MACE-MPA-0 (machine-learned potential) predicts that Ti2TaAl (space group P4/mmm, tetragonal) has a bulk modulus K of 128 GPa. PBEsol+DMFT gives ε-NbN (space group P63/mmc) (at 3 GPa) a largest long-lived d-shell local moment in the paramagnetic state of 0.123 Bohr magnetons, a largest instantaneous d-electron local moment of 1.593 Bohr magnetons and a quasiparticle mass enhancement 1/Z of 1.130. LAK predicts that LaPt5As (space group P4/mmm, tetragonal) has a density of electronic states g(E) within roughly 0.2 eV on either side of the Fermi level of 0.377 states/eV per atom. LDA+U predicts that C4MnNTe5 (space group C2/c, monoclinic) has a net spin moment of 0.2 μ_B/atom. DSH gives C6H2Cl2O4 (space group P2_1/c, monoclinic) a calculated bandgap energy of 3.3 eV. HSE06 gives CaGe2O5 (space group P-1) (+3% biaxial strain in the (010) plane) a calculated direct gap Eg,dir of 4.122 eV, an E_strain of 17.11 meV atom⁻¹ and a half-trace of the in-plane stress tensor (compression negative) of 8.036 GPa. HSE06+D3(BJ) predicts that C18H14N2S4 (space group P2_1/c, monoclinic) (+1% biaxial strain in the (100) plane, other dimensions held) (remark: doubtful) has an electron effective mass m* of 3.10 m_e. PBEsol gives Nb8Mo (space group I4/mmm) a density of electronic states g(E) within roughly 0.2 eV on either side of the Fermi level of 1.273 states/eV per atom.